DFT results

| Formula | Symmetry | Functional | GaAs–GaN mixing energy (F-43m endmembers as reference) [meV/atom] |
|---|---|---|---|
| Ga4As3N | P-43m | PET-OMat-S (machine-learned potential) | 178.7 |